First-principles data

## Sn$_3$Ge$_2$Si in Imm2
PBE results
remark: doubtful: it includes the strain energy of another functional's geometry
enthalpy of formation: 0.06 eV atom⁻¹

## Mg2Zn2Se3Te in Cm
PBE results
enthalpy of formation: -0.88 eV atom⁻¹